Simulation summary

AlB3N2P2 [R3m] by BLYP (remark: doubtful: it includes the strain energy of another functional's geometry) -> heat of formation -0.63 eV/atom